{"formula": "PbCdTe2", "sg": "C2/m", "case": "ε_biax = -1% in the (001) plane", "xc": "MACE-MPA-0 (machine-learned potential)", "volume [Å³ per atom]": 31.6}
{"formula": "WCo2", "sg": "P-3m1", "xc": "PBE", "remark": "doubtful", "volume [Å³ per atom]": 12.5}